{"formula": "monoclinic In₄Se₃S", "sg": "Pm", "xc": "r2SCAN+D4", "formation energy [eV/atom]": -0.69}
{"formula": "Si", "case": "(001) surface, slab thickness 9.5 Å, H-passivated", "xc": "HSE06@PBE", "calculated smallest direct gap [eV]": 1.959, "lab value": "bulk Si (Fd-3m): smallest direct gap 3.45 eV (low temperature)"}